Computed values

An interstitial Ni atom (Niᵢ) in cubic boron monophosphide (charge state +1, 1 unpaired electron) was studied in DFT (r2SCAN) (remark: sensitive to a small gap between the defect's levels), where its Ni–B bond-stretching stiffness for each of the 4 B atoms closest to Ni equals 6.2 eV/Å², its Ni–P bond-stretching stiffness for each of the 2 P atoms closest to Ni equals 3.6 eV/Å² and its Ni–P stretching force constant for the 3rd to 6th nearest P atoms equals 3.0 eV/Å².